Calculated properties

Q: What does DFT-r2SCAN give for Pd$_2$Ni$_2$TiZrHfAs$_4$ (space group Pm)?
A: The cell volume per atom is 16.6 A^3/atom.